Simulation summary

Crystal, Symmetry, System, Functional, Remark, Log10 of the solubility in S atoms per host atom (100 °C), Log10 of the solubility in S atoms per host atom (400 °C), Log10 of the solubility in S atoms per host atom (800 °C)
cubic Ta (tantalum), Im3̄m, "vacancy-trapped sulfur, equilibrated vacancies, P_S₂ = 1 bar, provided no compound phase forms", RPBE on rescaled r²SCAN geometries, not checked against measurements, -2.2, -2.9, -3.1
trigonal Al₃Ni₂, P3̄m1, "Sᵢ, S kicks out one Ni and occupies its site, S₂ partial pressure of 1 bar, neglecting compound formation", r2SCAN meta-GGA, "not checked against measurements; the lowest interstitial has a host atom off its site, which may take a high barrier to reach; in the undisturbed crystal it would dissolve less, bind to vacancies more strongly and perhaps move faster", -14.8, -10.2, -8.0
hexagonal Co (cobalt), P6₃/mmc, "Sᵢ, ferromagnetic phase, S₂ pressure of 1 bar, in the absence of compound formation", r²SCAN on rescaled RPBE geometries, not checked against measurements; this functional tends to overestimate metals' moments, -33.8, -20.7, -14.5
cubic Pt (platinum), Fm3̄m, "vacancy-trapped sulfur, equilibrated vacancies, P_S₂ = 1 bar, provided no compound phase forms", PBEsol on rescaled r²SCAN geometries, "not checked against measurements; run without spin, though r2SCAN would give the crystal moments", -7.8, -6.0, -5.1